Simulation summary

| Compound | Symmetry | Case | Theory | Remark | Result |
|---|---|---|---|---|---|
| surface formed by adsorbing HF on bare InP(110) at an areal density of 8.2 nm⁻² | - | removal of one surface atom as In(g), 1.47 nm² cell | HSE06//r2SCAN+rVV10 | not checked against measurements; a rebuilt layer, which a real surface needn't reach; an upper bound | removal energy at the easiest site found, with any ligands taken from the surface 4.80 eV |
| clean monoclinic HfO2(-111) slab | - | surface Hf atom (bonded to 6 O, and to N of the adsorbate; 1.3 Å below the adsorbate-free surface's top heavy atom) beside intact adsorbed pyridine, coverage 0.76 per nm² | PBEsol ΔSCF on r2SCAN+rVV10 geometries | its lab check passed, but had no case like this; its calibration, in a metal, may not carry over; less sure for a transition metal in a compound | Hf 4f7/2 XPS binding energy referred to the vacuum level of the surface before adsorption and calibrated to a single measured peak 21.26 eV |
| gaseous CoCl2 | - | name: cobalt dichloride | ωB97X-D3(BJ) | - | q_Hirshfeld(Co) 0.44 e; Hirshfeld atomic charge of each Cl -0.22 e; Hirshfeld N_α − N_β for the Co atom 2.68; Hirshfeld N_α − N_β for each Cl atom 0.16 |
| CH3 adlayer/ε-TaN(10-11) (N-terminated) | - | 1.12 nm² cell | rev-vdW-DF2 | not checked against measurements; at best metastable in rev-vdW-DF2; a forced packing, past saturation | average E_ads at 14.3 adsorbates/nm², negative for exothermic adsorption -0.92 eV |
| zinc-blende SiGe | F-43m | interstitial Ge, an ordered alloy, in its lowest form at each charge | DD-r2SCAN | not checked against measurements | elastic dipole P at charge +2, Fermi level at the valence band maximum, with P_ij = P δ_ij (positive for expansion of the host) 10.7 eV |
| corundum (alumina) | - | defect pair of a substitutional C impurity at the Al site and a vacancy on the O sublattice, charge +1, C1 symmetry, atom: the defect's C, with 2 O as neighbours | DFT (r2SCAN) | - | Einstein frequency along the stiffest axis (all other atoms fixed) 944 1/cm; Einstein wavenumber along the intermediate principal axis (all other atoms fixed) 888 1/cm; ν̃_E (softest axis, all other atoms fixed) 496 1/cm |
| CH3C(CH2)NH2/Cu(111) adsorption system | - | - | rev-vdW-DF2 | this method missed its lab check | adsorption energy ΔE_ads (exothermic negative) -0.85 eV; formation energy relative to CH4(g), NH3(g) and H2(g) 2.39 eV |
| 4H-SiC | P63mc | vacancy of Si next to interstitial F, 4H polytype, charge -2, spin 1/2, on the quasi-cubic site of Si, about Cs symmetry, nucleus: C with 4 Si at 1.86 to 1.90 Å, 2.86 Å from the atom with the most spin, mean of 2 alike | DD-PBE0 on HSE06 geometries | - | A_iso(¹³C) 15.0 MHz; anisotropic ¹³C HFC A_aniso (A∥ = A_iso + 2A_aniso) 3.95 MHz; Voronoi atomic spin population ρ 0.035 electrons |
| amorphous 1:3:6 indium-gallium-zinc oxide | - | O atom (bonded to 4 Zn; 3.51 Å from the defect) at interstitial H (charge -1; as a hydroxyl; nearest metals Zn at 2.4 Å, Zn at 2.4 Å, In at 2.6 Å, Zn at 2.7 Å and Zn at 2.7 Å) | HSE06 on r2SCAN geometries | such values missed their lab check; a learned potential made the glass; metals trap two of the electrons, and in HSE06 such forms are almost never as stable as charge +1 | ¹⁷O QCC (C_Q) 1.68 MHz |
| one Ta atom on free-standing pristine hexagonal bilayer SiO2 | - | - | rev-vdW-DF2 on r2SCAN+rVV10 geometries | the same calculation in r2SCAN+rVV10 missed its lab check; a lower path may be missing | energy of the transition state for crossing the sheet, with the free atom as zero 0.72 eV |
| c-silicon | - | substitutional Ir dopant, neutral, 1 unpaired electron | r2SCAN + T-matrix and Boltzmann transport | this method missed its lab check; leaves out scattering by the defect's spin or reorientation; rough, as it's largely extrapolated to long waves; rough, as its electronic state depends on the k-points | phonon thermal conductivity at 300 K and a defect density of 1 × 10²¹ cm⁻³ 12.6 W/m-K |
| bare monoclinic HfO2(-111) | - | reaction Hf(HCOO)* + HCOOH(g) → Hf(HCOO)2* + H* (on O) at a top Hf atom (originally bonded to 6 O), 1.31 nm² cell | r2SCAN+rVV10 | not checked against measurements; a state may be metastable | reaction energy of the ligand's uptake -2.04 eV |
| β-Si3N4(0001) slab terminated by 6.0 NH2 and 6.0 NH per square nanometer of surface | - | Ta atom (bonded to 5 Cl, and to N of the surface) of intact adsorbed TaCl5, coverage 0.67 per nm² | PBEsol ΔSCF on r2SCAN+rVV10 geometries | its lab check passed, but had no case like this; its calibration, in a metal, may not carry over; a bond of the surface opens; less sure, as electrons probably drifted into a level that the hole pulls down; less sure for a transition metal in a compound | Ta 4f7/2 XPS binding energy referred to the vacuum level of the surface before adsorption and calibrated to a single measured peak 29.29 eV |
| α-cristobalite SiO2(101) surface with 4.9 single silanols/nm² | - | etch step (*O)3Zr(OH) + HF(g) → (*O)3ZrF + H2O(g) (HF replacing OH; Zr in place of the reacting Si atom), 1.63 nm² cell | r2SCAN+rVV10 | - | highest occupied level of the slab relative to the vacuum level before reaction -8.20 eV; pre-reaction lowest unoccupied energy level of the slab with respect to vacuum -1.87 eV; slab HOMO energy vs. vacuum after reaction, with any gas-phase product removed -8.23 eV; vacuum-aligned lowest unoccupied level of the product slab, free of gaseous products -1.76 eV |
| isolated neutral Ga–Se atom pair | - | lowest electronic state found, spin-unrestricted | scalar-relativistic r2SCAN | - | N↑ − N↓ at 2 Å separation 1 |
| gas-phase reaction Pt(acac)2 → Pt(acac) + acac | - | acac: acetylacetonato | r2SCAN-D4//PBE0-D3(BJ) | not checked against measurements | bond strength as the dissociation enthalpy at T = 298 K 476.9 kJ mol⁻¹ |
| gaseous GeH2(NMe3) | - | - | PBE0-D3(BJ) | - | R(Ge-H), central atom-ligand 1.595 Å; R(Ge-N), central atom-ligand 2.159 Å; intrinsic atomic orbital (IAO) charge of the central Ge atom -0.03 e; Bader charge of the central Ge atom 0.74 e |
| bare NiAl (110) substrate | - | O atom (in C5O5W; bonded to C; one of 4 alike) of reacted W(CO)6 (split into C5O5W (on Al and Ni) and CO (on Ni)), coverage 1.08 per nm² | r2SCAN on r2SCAN+rVV10 geometries | other products may be lower | Bader charge on O in the ground state -1.14 e; final-state Bader charge of O, including the core-hole charge -0.73 e; gain in QTAIM electron population of the adsorbate due to the core hole (exaggerates the charge transfer) 0.82; spread of initial-state O 1s binding-energy shifts over like sites (maximum minus minimum) 0.17 eV |
| sinoite (disilicon dinitride oxide) | - | substitutional Hf impurity at the Si site | r2SCAN with HSE06 band edges | spin-orbit coupling matters here, and is left out; less sure for a partly filled d or f shell; the host's gap may be too narrow | trap level E_t − E_v (0/2-) 5.47 eV; trap depth E_c − E_t (0/2-) 1.15 eV |
| Mo(110), with half a layer of O in threefold hollows (2×1) | - | C atom (in C8H10O2Ru; bonded to O and Ru, and to 3 Mo of the surface) of reacted tricarbonyl(2,3-dimethylbutadiene)ruthenium (split into C8H10O2Ru (on Mo and O) and CO (on Mo)), coverage 0.89 per nm² | r2SCAN+rVV10 | other products may be lower | C–O bond length 1.26 Å; C–Ru bond length 2.02 Å; minimum C–Mo bond distance to the substrate 2.05 Å; length of the longest bond from carbon to surface molybdenum 2.55 Å; height z (z = 0 at the top heavy atom of the adsorbate-free surface) 0.5 Å |
| InGaZnO4 (amorphous, quench rate = 270 K/ps) | - | Zn atom (bonded to 4 O at 1.86 to 2.09 Å), defect-free, quenched sample 7 | LAK on r2SCAN geometries | such values missed their lab check; a learned potential made the glass | C_Q(⁶⁷Zn) -26.0 MHz |
| isolated neutral Al–Zn atom pair | - | lowest electronic state found | scalar-relativistic r2SCAN | - | HOMO energy at 1.1 Å -5.52 eV; HOMO energy at 1.2 Å -5.30 eV; HOMO energy at 1.3 Å -5.10 eV; HOMO energy at 1.4 Å -4.93 eV; HOMO energy at 1.5 Å -4.78 eV; HOMO energy at 1.6 Å -4.66 eV |
| gas-phase dissociation SiHMe(OEt)⁻ → SiHMe⁻ + OEt | - | - | ωB97M-V//ωB97X-D3(BJ) | not checked against measurements; a structure keeps a stray imaginary mode | ΔE_diss(0 K) 4.12 eV |
| a-SiCN:H with 39 at.% H (modeled as Si36N22C28H54) | - | reaction Si-C + HBr → Si-Br + H-C of one molecule with one Si-C bond, at one 1.92 Å bond picked for a low transition state, with the attacked Si bonded to 2 N and 2 C, and the leaving C to 1 H and 3 Si at angles of 93°, 102° and 146° to the bond | transition-state theory on r2SCAN+rVV10 | not checked against measurements; the glass is a bond-switching model; the highest of 2 saddles; no tunnelling or back reaction | pre-exponential factor including the ZPE term at 25 °C (log10 of the value in s⁻¹) 13.5; log10 of the first-order rate constant in s⁻¹ at 400 °C for a molecule adjacent to the bond 10.6; log₁₀ k_eff (effective rate per bond in s⁻¹, equilibrium with 1 bar gas, 400 °C) 7.3; pre-exponential factor including the ZPE term at 400 °C (log10 of the value in s⁻¹) 13.0; log10 of the first-order rate constant in s⁻¹ at 900 °C for a molecule adjacent to the bond 11.5; log₁₀ k_eff (effective rate per bond in s⁻¹, equilibrium with 1 bar gas, 900 °C) 6.8 |